First-principles data

| formula | system | theory | remark | ¹⁷O C_Q [MHz] | EFG asymmetry parameter η |
|---|---|---|---|---|---|
| amorphous InGaZnO4 of low density (5.24 g/cm³) | O atom (neighbours Ga at 1.84 Å (which has 4 O), Zn at 1.94 Å (4 O), In at 2.08 Å (5 O); 3.29 Å from the defect) at an O vacancy (charge 0; the missing O was bonded to 1 In, 1 Ga and 1 Zn; nearest metals Zn at 1.6 Å, Ga at 1.8 Å, In at 2.5 Å, Zn at 2.6 Å and In at 3.1 Å) | HSE06 on r²SCAN geometries | such values missed their lab check; a learned potential made the glass | 4.58 | 0.38 |